Calculated properties

K₂InBiIBr₅ (P1)
functional: DFT (PBEsol)
atomic volume: 38.8 Å3/atom

K2NiF4-type dicalcium silicate, +1.6% uniaxial deformation along [110]
functional: DFT (r2SCAN)
strain averaged over the two transverse directions: -0.276 %

ScHfN₂ (P6₃/mmc)
functional: DFT (PBEsol)
lowest zone-centre optic mode frequency (negative when imaginary): 79.65 cm-1
phonon-limited in-plane resistivity ρ_ab at 300 K: 20.84 uOhm cm
phonon-limited resistivity along the c axis at 300 K: 10.63 uOhm cm
λ: 0.386
electron MFP at 300 K: 8.554 nm

Mo₃TeS₂Se₃ (Cm)
functional: r2SCAN+rVV10
ΔE_f: -0.78 eV atom⁻¹

Sr₂IrSnN₂ (Pmmm)
functional: MACE-MPA-0 (machine-learned potential)
K_0: 61 GPa

ScGeS (P4/nmm), keeping the YGeS lattice
functional: DFT (r2SCAN)
average nearest-neighbor distance: 2.715 Å
⟨d_NN⟩ (Sc site, 9-fold coordination): 2.995 Å

tellurium (Te) (P3₁21), +4.5% shear, axes [0001] and [11̄00]
functional: DFT-LDA
remark: doubtful: it relaxed to a cell whose proportions differ from the given one's by over 8%
lowest zone-centre optic mode frequency (negative when imaginary): 73.55 cm-1

Cs₄SiCN₄ (C2/m)
functional: PET-MAD-S 1.6 (machine-learned potential)
atomic volume: 26.9 Å3/atom